Simulation summary

We ran RPBE//rev-vdW-DF2 on CH3CH(CH3)C(CH3)CH3 adsorbed on Al/Ru-terminated RuAl(110) (remark: the same calculation in rev-vdW-DF2 missed its lab check; some starts fell apart, so it may be short-lived) and found that its formation energy relative to CH₄(g) and H₂(g) is 5.60 eV.

We ran optB88-vdW//rev-vdW-DF2 on Cu(hfac) adsorbed on Al/Cu-terminated η2-CuAl(001) (axes b < c < a) (hfac: hexafluoroacetylacetonate) (remark: the same calculation in rev-vdW-DF2 missed its lab check) and found that its energy of formation from Cu(s), H₂O(g), CH₄(g), HF(g) and H₂(g) is 6.56 eV.

When interstitial H near the interface of HfO2 on Si(001) (0.1 Å into the amorphous HfO2 from interface 2, the lower (001) face of Si against HfO2, bonded to 1 O at charge +1, bonded to 1 H at charge -1, Fermi level at the VBM of Si, against H2 molecules) is calculated with HISS (remark: one site in one model; its depth differs with its charge; not checked against measurements), the ΔEf, charge state +1 is -0.93 eV.

We ran r2SCAN+rVV10//rev-vdW-DF2 on the hydrogen adatom on the (211) face of iridium with a pre-existing C5H5 adlayer of 1.6 rings per nm² (A = 1.82 nm²) (remark: the same calculation in rev-vdW-DF2 missed its lab check on clean surfaces) and found that its ΔEf (vs. H₂(g)) is -0.90 eV.

We ran r2SCAN+rVV10//rev-vdW-DF2 on CHC(O)CHCO adsorbed on Rh(100) (remark: the same calculation in rev-vdW-DF2 missed its lab check) and found that its E_f [CH₄(g)/H₂O(g)/H₂(g) reference] is 4.71 eV.

We ran HSE06 (relaxed in HSE06) on H_O (one H on an O site) in amorphous In-Ga-Sn oxide with In:Ga:Sn = 1:1:1 (mean over sites, Fermi level at the conduction band minimum, against ½O₂ and ½H₂) (remark: a learned potential made the glass; not checked against measurements; some of its traps are shallow in r2SCAN, and may ionise in a larger cell; at some sites another trap is over 1 eV lower) and found that its ΔEf (charge -1) is 4.70 eV.

We ran r2SCAN on interstitial O at the interface between SiO₂ and Si₀.₇₅Ge₀.₂₅(110) strained to the Si lattice (3.3 Å into the amorphous SiO2 from interface 1, bonded to 2 Si at charge 0, bonded to 2 Si at charge -2, Fermi level at the VBM of Si0.75Ge0.25, against O2 molecules) (remark: one site in one model; its rebonding leaves an atom further out short of a bond; not checked against measurements) and found that its ΔEf, charge state -1 is -2.36 eV.

When hydrogen adatom on CO-precovered molybdenum (110) (12.5 × 10¹⁴ CO per cm²) (A = 1.12 nm²) is calculated with rev-vdW-DF2 (remark: this method missed its lab check on clean surfaces), the ΔEf (vs. H₂(g)) is -0.50 eV and the shift in adsorption energy vs. the clean surface (positive if weaker) is 0.21 eV.

We ran r2SCAN on a Ga vacancy near the interface between Al₂O₃ and As-terminated In₀.₅Ga₀.₅As(001) (2.4 Å into the In0.5Ga0.5As from interface 1, the upper As-terminated (001) face of In0.5Ga0.5As against Al2O3, at a site bonded to 4 As, Fermi level at the VBM of In0.5Ga0.5As, against α-Ga) (remark: one site in one model; the defect moves or rebonds away from this site; not checked against measurements) and found that its ΔEf, charge state +1 is 2.02 eV.

When SiH₃SiHSiH₃* on NiSi₂(111) (Si-terminated) with 15.6 Ni per nm² pre-adsorbed (A = 1.15 nm²) is calculated with RPBE//rev-vdW-DF2 (remark: the same calculation in rev-vdW-DF2 missed its lab check on clean surfaces; the surface itself rearranges; an adsorbate has partly split; an adsorbed state may be short-lived), the formation energy relative to SiH₄(g) and H₂(g) is -1.31 eV and the shift in adsorption energy vs. the clean surface (positive if weaker) is -1.29 eV.

We ran HSE06 on oxygen interstitial near the heterointerface of an amorphous HfO₂ film on amorphous SiO₂ (d = 3.4 Å from interface 2 into a-HfO₂, bonding: 2 O (q = +2), 4 Hf (q = -2), EF = VBM of a-HfO₂, reference: molecular O₂) (remark: one site in one model; includes a wider rearrangement of the stack; the defect moves or rebonds away from this site; not checked against measurements) and found that its ΔEf, charge state -2 is 5.18 eV.

When SiH2Cl adsorbed on Si-terminated tetragonal WSi2(112) precovered with 12.9 O per nm² (1.24 nm² cell) is calculated with rev-vdW-DF2 (remark: this method missed its lab check on clean surfaces; the surface itself rearranges; may include a further rebuilding of the surface), the E_f [SiH₄(g)/HCl(g)/H₂(g) reference] is -0.98 eV and the shift in adsorption energy vs. the clean surface (positive if weaker) is 0.71 eV.